crystal & space group & system & theory & remark & result \\
\hline
Ba$_3$Cu$_4$Si$_2$ & Cmmm, orthorhombic & - & DFT-r2SCAN & - & shear modulus 17 GPa; Young's modulus E 45 GPa \\
Sc$_4$Nb$_4$F$_{27}$ & P$\bar{1}$, triclinic & - & DFT-HSE06 & - & theoretical min. direct gap 0.79 eV \\
monoclinic WO$_2$ & - & (1 0 0) facet & r²SCAN+U & - & IP 4.68 eV \\
In$_{13}$Ge$_2$B$_2$As$_{15}$S$_{64}$ & P1, triclinic & - & r²SCAN+rVV10 & - & mass density 3.41 g cm⁻³; decomposition energy ΔE$_d$ (compound minus competing phases) 90 meV/atom; cohesive energy of the solid 3.40 eV atom⁻¹ \\
Sc$_6$HfZr$_2$N$_6$ & P$\bar{3}$1m, trigonal & (2$\bar{1}$$\bar{1}$2) facet & r²SCAN+rVV10 & - & work function 2.72 eV \\
CaGa$_3$Si & I4mm, tetragonal & (1 0 1) facet & DFT-r2SCAN & - & γ$_{surf}$ 0.69 J/m² \\
CsBa$_7$Zr$_8$O$_{24}$ & Pm$\bar{3}$m, cubic & neutral vacancy on the O sublattice (VO), O-rich growth conditions & DFT-r2SCAN & - & defect formation energy 0.34 eV \\
InGeAsO6 & P-31c & - & r²SCAN+rVV10 & - & volume 10.4 Å3/atom \\
Ce$_8$Pt$_2$ZrO$_{20}$ & Cmmm, orthorhombic & - & DFT-r2SCAN & - & enthalpy of formation -3.26 eV atom⁻¹ \\
MgRuGa$_2$ & Fm$\bar{3}$m, cubic & - & DFT-r2SCAN & - & magnetic moment per atom 0.00 μ_B/atom \\
Zn2NiO4 & P4122 & (103) surface, no spin & DFT-r2SCAN & may be polar & γ$_{surf}$ 1.54 J/m² \\
Cu$_2$Ta$_4$O$_{11}$ & C2/c, monoclinic & (1 1 $\bar{1}$) facet & r²SCAN+U & - & γ$_{surf}$ 1.14 J/m² \\
RbTl3V2O7 & P3m1 & - & DFT-r2SCAN & - & mass density 6.29 g cm⁻³; decomposition energy ΔE$_d$ (compound minus competing phases) -12 meV/atom; cohesive energy of the solid 4.80 eV atom⁻¹ \\
Sc$_3$BiAs & Pnma, orthorhombic & - & PBEsol, Reuss's bound at 300 K & - & bulk modulus in the Reuss approximation at room temperature calculated with the PBEsol functional 76.4 GPa \\
Cu2WMoO8 & C2/m & - & DFT-r2SCAN & the magnetic order is undecided & largest atom-resolved magnetic moment 0.72 μ_B; magnetization 0.15 T; energy gain of the FM state over the most stable alternative spin configuration 0.0 meV per magnetic atom \\
Ca4Sn3Te7 & R-3m & (0001) surface & r²SCAN+rVV10 & may be polar & γ$_{surf}$ 0.99 J/m² \\